Crystal & Space group & Case & Functional & Remark & Result \\
\hline
aqueous Ta–N bond cleavage by H$_{2}$O$_{2}$ (O–O bond intact) in the TaO(OH)$_{2}$-NHTaO(OH)$_{2}$ cluster model of an oxidized tantalum nitride surface & - & plus 3 explicit H2O, etchant conc. 1 M, route beginning with attachment of the incoming group to the metal & r2SCAN-D4/SMD//B3LYP-D4 & this method missed its lab check; rough, as its top isn't a saddle; the metal has fewer neighbors than in many solids, so may react far more easily than its film; the metal may hold too few waters; ωB97M-V's barriers on metals are below measured ones; forms with a further bridge, which can be much lower, were left out & largest free energy barrier at 25 °C measured from the reactants or any preceding minimum 26.0 kJ mol⁻¹; log10 k (Eyring, per bond, k in s⁻¹, 25 °C, 1 M etchant) 8.2 \\
interstitial hydrogen in amorphous indium gallium zinc oxide (In:Ga:Zn = 4:2:3) & - & mean of the values at the individual sites & HISS & a learned potential made the glass; not checked against measurements; leaves out levels buried in the valence band, so may be too shallow; some of its traps are shallow in r2SCAN, and may ionise in a larger cell & filled Kohn-Sham defect level relative to the conduction band minimum (charge -1, as a hydroxyl beside two trapped electrons) -1.15 eV \\
(01$\bar{1}$2) InF$_{3}$ & - & ligand transfer F* + Si(CH3)4 → CH3* + SiF(CH3)3, which hands CH3 to a top In atom (originally bonded to 6 F), 1.17 nm² slab cell & transition-state theory on HSE06-D3(BJ)//r2SCAN+rVV10 & r2SCAN+rVV10 missed its lab check on barriers; a lower path may exist & log10 k (k in s⁻¹) at 150 °C, starting from the adsorbed state 2.2; log10 k (k in s⁻¹) at 250 °C, starting from the adsorbed state 4.2; log10 k (k in s⁻¹) at 350 °C, starting from the adsorbed state 5.5 \\
the gas-phase dissociative electron attachment e⁻ + (SiH2O)3 → H5O3Si3⁻ (SMILES O1[SiH]O[SiH2]O[SiH2]1) + H & - & parent molecule: cyclotrisiloxane & CCSD(T)//ωB97X-D3(BJ) & not checked against measurements & thermochemical threshold E$_{th}$(0 K) 2.31 eV \\
aqueous half-reaction [Cu(CO3)(H2O)4] + e⁻ ⇌ [Cu(CO3)(H2O)]⁻ + 3 H2O & - & ligand, in any protonation state: carbonate & ωB97M-V/SMD//B3LYP-D4 with 12 explicit outer waters & the method's mean absolute error on like measurements is 0.19 V & standard electrode potential relative to the standard hydrogen electrode (SHE) -0.11 V \\
the gas-phase protolysis SiBr4 + HCOOH → SiBr3OCHO + HBr & - & - & transition-state theory with Eckart tunneling on ωB97M-V//ωB97X-D3(BJ) & this method missed its lab check on rates; part of the path wasn't followed, so the barrier may be higher & log10 of the fraction of collisions leading to reaction at 100 °C (high-pressure limit) -15.9; log10 of the fraction of collisions leading to reaction at 200 °C (high-pressure limit) -13.7; log10 of the fraction of collisions leading to reaction at 300 °C (high-pressure limit) -12.2; log10 of the fraction of collisions leading to reaction at 400 °C (high-pressure limit) -11.2 \\
P42/nmc tetragonal HfO$_{2}$, La on 6.25% of cation sites, compensating O vacancies on 1.56% of O sites & - & epitaxial constraint: polar phase (111), biaxial strain -3%, orientation of lowest energy for this phase, 1 SQS, Hf$_{30}$La$_{2}$O$_{63}$ & r2SCAN+rVV10 & the tetragonal cell is distorted, and is tetragonal only on average & volume per cation 33.19 Å^3; in-plane film stress, averaged over the two in-plane directions (tensile > 0) -5.0 GPa \\
an interstitial H2 molecule in amorphous In-Ga-Zn oxide (In:Ga:Zn = 1:4:1) & - & mean over sites beside voids, Fermi level at the conduction band minimum, against H2 gas & HSE & a learned potential made the glass; not checked against measurements & formation energy of molecular H$_{2}$ (q = 0) 0.30 eV \\
clean ruthenium (0001) surface & - & reaction [C2F3O2]* + HfCl4 → Cl* + [C2F3O2]HfCl3* at a full inhibitor layer of CF3COOH (bound by CF3COOH → C2O2F3* + ½ H2; 6.3 per nm²), less one molecule per cell,, supercell area 1.57 nm², p$_{gas}$ = 10 Pa & transition-state theory on rev-vdW-DF2//r2SCAN+rVV10 & not checked against measurements; from a constrained structure, not a true saddle; the top may be a constrained point on the way into the layer; with estimated vibrations & log10 of the surface reaction rate constant relative to the adsorbed state, k in s⁻¹, T = 250 °C 0.5 \\
the gas-phase dissociative ionization e⁻ + SnH3(NHMe) → SnH3 + NHMe⁺ (rearranged) + 2 e⁻ & - & - & B2GP-PLYP-D3(BJ)//ωB97X-D3(BJ) & not checked against measurements & thermochemical threshold E$_{th}$(0 K) 8.78 eV \\
chlorine substituting for oxygen in amorphous InGaZnO$_{4}$ with a low density of 5.24 g/cm³ & - & parent site O, CN = 3: Ga 1.82 Å, In 2.15 Å, In 2.19 Å, Fermi level: CBM, references: ½Cl$_{2}$, ½O$_{2}$ & HSE & a learned potential made the glass; not checked against measurements; one site in one model; includes a lasting rearrangement of the glass & formation energy in charge state -1 2.34 eV \\
reaction RhCp(CO)2* → Rh(CO)2* + (Cp)* on Rh(111) precovered with 5.1 O per nm² & - & slab cell with a surface area of 1.57 nm² & RPBE//rev-vdW-DF2 & a lower path may have been missed; DFT didn't follow the whole path & reaction barrier measured from the adsorbed reactant 1.62 eV; transition-state energy referenced to the vapour-phase reactant 0.86 eV \\
Σ13 (510)[001] symmetric tilt grain boundary in CsCl-type RuAl & - & - & PBEsol + Landauer transport & the same calculation in r2SCAN missed its lab check on pure metals' clean boundaries; its magnetic state is unsure & resistance–area product (RA) 0.608 fΩ m²; mean electron reflectance 43.9 %; G/A (Landauer) 0.7220 ×10¹⁵ S/m² \\
gaseous Mn(iPr-amd) & - & name: (N,N'-diisopropylacetamidinato)manganese & B2GP-PLYP-D3(BJ)//ωB97X-D3(BJ) & the quintet is spin-contaminated, so the true gap may differ much & quintet electronic energy relative to the septet 0.54 eV \\
C-doped Σ3 (112)[1$\bar{1}$0] symmetric tilt grain boundary in bcc Mo & - & solute concentration at the boundary of 1 atom/0.73 nm² & r²SCAN & not checked against measurements & free-surface segregation energy of an interstitial solute in bulk molybdenum (Mo), solute at its post-cleavage position without relocation (negative if favourable) -1.30 eV \\
quartz (silicon(IV) oxide) & P3$_{2}$21, trigonal & boron–tin defect pair ($\mathrm{B_{Si}}$–$\mathrm{Sn_{Si}}$), charge 0, spin 1/2, about C1 symmetry, nucleus: B with 4 O at 1.40 to 1.50 Å, part of the defect, 1.5 Å from the atom with the most spin & r2SCAN on HSE06 geometries & in a test radical the isotropic part was over 25% off the all-electron value & a$_{iso}$(¹¹B) -19.8 MHz; ¹¹B anisotropic hyperfine constant b (A∥ = a + 2b) -2.38 MHz \\